First-principles data

Sc4InGaN2 [P-6m2] by r²SCAN => ΔE_f -1.4 eV atom⁻¹
Zr2IrPtCu2Al2 [P-4m2] by HSE06 (remark: doubtful: it includes the strain energy of another functional's geometry) => ΔE_f -0.8 eV atom⁻¹
intermetallic MgCa2Pt2 [Immm] by PBEsol => ΔE_f -0.8 eV atom⁻¹
gold tin antimonide AuSnSb [P3m1] by SCAN+rVV10 (remark: doubtful: it includes the strain energy of another functional's geometry) => ΔE_f -0.2 eV atom⁻¹
MgPtTe [F-43m] by LDA => ΔE_f -0.7 eV atom⁻¹
bismuth gallium aluminum arsenide BiGaAlAs3 [C2221] by r²SCAN => ΔE_f -0.2 eV atom⁻¹
intermetallic MgRu2Al3 [P4/mmm] by SCAN (remark: doubtful: it includes the strain energy of another functional's geometry) => ΔE_f -0.7 eV atom⁻¹
intermetallic Ti4TaCu3 [P4/mmm] by HSE06 => ΔE_f 0.0 eV atom⁻¹
PdGeSe4 [P2/m] by r²SCAN (remark: doubtful: it includes the strain energy of another functional's geometry) => ΔE_f -0.3 eV atom⁻¹
intermetallic Nb4Pt [I4/m] by LDA (remark: doubtful: it includes the strain energy of another functional's geometry) => ΔE_f -0.2 eV atom⁻¹
indium aluminum sulfide InAlS3 [C2/m] by rVV10 => ΔE_f -0.9 eV atom⁻¹
intermetallic TiPdAu2 [Pmmn] by SCAN (remark: doubtful: it includes the strain energy of another functional's geometry) => ΔE_f -0.6 eV atom⁻¹